Task: estimate the r2SCAN result for hexagonal Zr7B3 (P6_3mc).
Answer: E_f -0.33 eV/atom

Task: estimate the r2SCAN result for NaCaSb (Pnma).
Answer: E_f -0.93 eV/atom